Calculated properties

compound; system; method; remark; result
H/Si(110) (H-capped everywhere but the reacting site); gain peak (mostly the antisymmetric stretch of H bonded to two Si) in the infrared difference spectrum (after less before, reacting groups only, field normal to the surface, 20 cm-1 line width) of the step SiH3* → SiH* + H2(g) (at two bonded surface atoms (Ge-SiH3 and Ge-H)), in-plane cell area of 1.3 nm²; r²SCAN+rVV10; the product may have lower forms; vibrational frequency in the harmonic approximation 1607 cm⁻¹
α-quartz silica; N_{O}-Mg_{Si} associate, charge +2, C1 symmetry, local vibrational mode: the only one, mainly a stretch of O-N; PBEsol at r²SCAN's lattice; "its lab check passed, but had no case like this; may lie within the host's longitudinal optical band"; vibrational frequency in the harmonic approximation 1257 cm⁻¹
HfO2(-111) (monoclinic, hydroxylated, terminal OH 2.3/nm², bridging OH 2.3/nm², H2O 2.3/nm²); band of the bend of OH bonded to Hf (3 modes per cell), in-plane cell area of 1.3 nm²; DFT-PBEsol; such values missed their lab check in r2SCAN+rVV10; intensity-weighted band centre (harmonic) 692 cm⁻¹
β-Si3N4(0001) with 6.0 NH2/nm² and 6.0 NH/nm²; band of the antisymmetric N-H stretch of hydrogen-bonded NH2 bonded to Si (one mode per cell) at the reacting site after the step N-H* + MoF6 → N-MoF5* + HF, in-plane cell area of 1.5 nm²; rev-vdW-DF2; "such values missed their lab check in r2SCAN+rVV10; the product may have lower forms"; vibrational frequency in the harmonic approximation 3469 cm⁻¹